Mg2La3C in P2/m, monoclinic | GGA-PBEsol | theoretical band gap: 0.0 eV
Hf2Pd3In(10-10) in P-3m1, trigonal, 12.0 Å thick film | r2SCAN+rVV10 | electronic DOS in a window of about ±0.2 eV centered on the Fermi energy: 0.603 states/eV per atom
W6Ag in C2/m, (100) surface, 9.4 Å film | optB88-vdW | electron work function: 3.8 eV
NdCoGe2(001) in Cmcm, orthorhombic, 4.1 Å thick film | PBEsol+SOC | electron work function: 3.6 eV
TaAl2 in Pnma, orthorhombic, neutral interstitial oxygen atom, 24-site supercell, μ_Ta at the Ta-rich limit | r²SCAN | formation energy: -2.2 eV
monoclinic fergusonite lutetium orthoniobate, sodium-for-niobium substitution, site fraction 1/4 | r²SCAN | total spin moment ms of the cell: 4 Bohr magnetons | maximum site-projected spin moment: 0.796 Bohr magnetons
Fr4AuCl3 in Cmmm, orthorhombic, neutral interstitial francium, supercell of 32 atoms | r2SCAN+D4 | theoretical widest band gap in the vicinity of the Fermi level: 3.253 eV | theoretical energy of the lowest unoccupied state relative to the highest occupied state: 0.000 eV
Ti3Cu2Al in P4/mmm, tetragonal, neutral vacant aluminum site, supercell of 24 atoms | TPSS | electronic DOS in a window of about ±0.4 eV centered on the Fermi energy: 1.241 states/eV per atom
Co4Pt4Ni in I4/mmm, (110) surface, 11.2 Å film | GGA-PBEsol | electronic DOS in a window of about ±0.2 eV centered on the Fermi energy: 1.242 states/eV per atom | spin polarization near EF: -62.09 % | maximum site-projected spin moment: 2.037 Bohr magnetons
dicopper tin trisulfide(100) in Cmc21, orthorhombic, 5.7 Å thick film | HSE | theoretical band gap: 1.9 eV
MnFeB3(001) in Cmcm, orthorhombic, 5.9 Å thick film | r²SCAN | electron work function: 5.1 eV
copper indium disulfide(010) in Pna21, orthorhombic, 15.5 Å thick film | OFR2 | VBM depth below vacuum: 5.0 eV [measured: CuInS2 (I-42d): ionisation energy 5.05 eV]
BaFeCoP2(100) in I-4m2, tetragonal, 3.7 Å thick film | r²SCAN (remark: doubtful) | electron work function: 4.2 eV
MnFeGa(110) in I4mm, tetragonal, 5.5 Å thick film | GGA-PBEsol (remark: doubtful) | mean nearest-neighbour (NN) spacing: 2.386 angstrom | geometric slab thickness excluding atomic radii: 4.238 angstrom | shortest nearest-neighbor distance: 2.327 angstrom
Hf3S5Te in P31m, trigonal | DD-RSH-CAM | theoretical widest band gap in the vicinity of the Fermi level: 1.591 eV | theoretical energy of the lowest unoccupied state relative to the highest occupied state: 1.591 eV
NbW4S8Se2 in Cm | rVV10 | E_form: -0.9 eV per atom
double perovskite Ca2FeOsO6 in P21/c, neutral Os-on-Fe antisite, 40-atom cell, from the pure elements | r²SCAN (remark: doubtful) | formation energy: 1.9 eV
HgZn3Se4 in Cm, monoclinic | SevenNet-0+D3(BJ) (machine-learned potential) | E_form: -0.5 eV per atom
strontium dioxide, (100) slab, ca. 10 Å thick, outermost oxygen exchanged for sulfur | HISS | theoretical Eg (direct): 3.927 eV
BeHg3S4 in Amm2, orthorhombic | r2SCAN50 | theoretical band gap: 3.6 eV
Ba3PbMg2F12 in Amm2, orthorhombic | HSE | enthalpy of mixing ΔH_mix from the I4/mmm end members Ba2MgF6 and Pb2MgF6: -16.76 meV per atom
CsGaP in Immm, orthorhombic | PET-OMAD-S (machine-learned potential) | compression modulus: 22 GPa
AgCuSnTe3(010) in P21/m, monoclinic, 4.3 Å thick film | HSE (remark: doubtful: this k-mesh is coarse for a metal) | VBM depth below vacuum: 4.8 eV
AuZnGe(110) in F-43m, cubic, 10.7 Å thick film | r2SCAN+SOC | electron work function: 4.7 eV